Calculated properties

Task: estimate the DFT (PBE) result for Ba2ZrSi2O8 (space group P4bm, #100) (+3% biaxial strain in the (001) plane).
Answer: ε⊥ (normal to the (001) plane) -3.294 %